Simulation summary

## TaNbTiSi6 in P2, no. 3
GGA-PBEsol results
Debye temperature derived from elastic moduli: 644.6 K

## SrCaGe2Se4 in P2/m, no. 10, -2.4% equibiaxial strain in (001)
GGA-PBEsol results
calculated minimum vertical band gap: 1.369 eV

## SnAgGe in F-43m, no. 216, at the lattice parameters of SnPtGe
r2SCAN meta-GGA results
lowest zone-center optical phonon frequency (negative if imaginary): 121.9 1/cm

## W2GeSi3 in P4/nmm, no. 129
r2SCAN meta-GGA results
ρ_ab (phonon-limited, 300 K): 15.67 micro-ohm cm
e-ph resistivity at room temperature (I ∥ c): 10.41 micro-ohm cm
electron-phonon coupling parameter: 0.095
electronic MFP λ_e (T = 300 K): 39.58 nm